{"formula": "Ru3Pt2", "sg": "#139", "case": "gallium at the platinum position (Ga_Pt), substituted fraction x = 1/10", "xc": "r2SCAN meta-GGA", "N(E) within ~0.4 eV of E_F [states/eV per atom]": 1.008}